According to SevenNet-l3i5 (machine-learned potential), CoPdGe2 (cobalt palladium germanide) in P21 has a formation energy of -0.26 eV atom⁻¹.
At the PBE level, InAl5P4As2 in Cm shows a formation energy of -0.51 eV atom⁻¹.
According to PBEsol+D3(BJ), In2SiGeO7 in Cm has a formation energy of -2.06 eV atom⁻¹.
According to PBE+D3(BJ), InGaO3 (indium gallium oxide) in R-3 has a formation energy of -1.74 eV atom⁻¹.